DFT results

Calculations on tetragonal SrPb₂Bi (P4/mmm) ((110) plane strained biaxially by -0.8%) with PBEsol yield a DOS within ~0.2 eV of E_F of 0.566 states/eV per atom, a ⟨v_F⟩ of 6.221 10⁵ m/s, an E_strain of 1.002 meV/atom and an average in-plane stress (σ_xx + σ_yy)/2 (tensile > 0) of -0.623 GPa.

Calculations on orthorhombic InGa₃As₄ (Amm2) with PBEsol yield a volume of 25.4 Å³/atom.

Calculations on orthorhombic ZrTiGe₂O₈ (Immm) with PBEsol yield a ⟨ε_∞⟩ of 5.446 and a direction-averaged n(0) of 2.334.

With MACE-MPA-0 (machine-learned potential), we obtain for tetragonal SrMgHgN₂ (I4mm) (remark: without LO-TO splitting) a highest-frequency Γ mode without LO–TO splitting of 616 cm^-1.

With r2SCAN+D3(BJ), we obtain for beta-B2O3 (Cmc21) a wavenumber of the lowest-lying optical phonon at the Brillouin zone centre (negative if imaginary) of 293.8 cm^-1, a ⟨ε_∞⟩ of 2.895 and a direction-averaged n(0) of 1.702. In experiments on B2O3 (amorphous), the refractive index is 1.45.

Calculations on MnPb2 (I4/mcm) (+3% shear strain between [110] and [001]) with MACE-MPA-0 (machine-learned potential) yield a wavenumber of the lowest-lying optical phonon at the Brillouin zone centre (negative if imaginary) of 41.06 cm^-1.

With HSEsol, we obtain for CaO2 (Cmcm) a computed electronic band gap of 4.37 eV.

With PBEsol, we obtain for tetragonal CaMgPb (P4/nmm) (under 2 GPa pressure) a volume of 26.4 Å³/atom.

With r2SCAN, we obtain for Zr3V3N4 (R32) a DOS within ~0.2 eV of E_F of 0.583 states/eV per atom.

With r2SCAN, we obtain for trigonal AlBNP (P3m1) (under 15 GPa pressure) a volume of 10.6 Å³/atom.

With mBEEF, we obtain for tetragonal ZnAg₅ (P4/mmm) a heat of formation of -0.01 eV atom⁻¹.

Calculations on WZr2TiN4 (Pmm2) with HSE06 yield a computed electronic band gap of 0.00 eV.

Calculations on Cu2AlSi2 (P-3m1) with PBEsol yield a wavenumber of the lowest-lying optical phonon at the Brillouin zone centre (negative if imaginary) of -36.94 cm^-1.

Calculations on rhombohedral Ti₃Mo₄ (R3̄m) with PBEsol (remark: without LO-TO splitting) yield a highest-frequency Γ mode without LO–TO splitting of 259 cm^-1.

With evGW0@r2SCAN, we obtain for tetragonal AgCd₂AlSe₄ (I4̄) (under 2 GPa pressure) a computed electronic band gap of 1.98 eV.

With r2SCAN, we obtain for tetragonal Sc₃RuCu₂ (P4/mmm) a volume of 16.8 Å³/atom.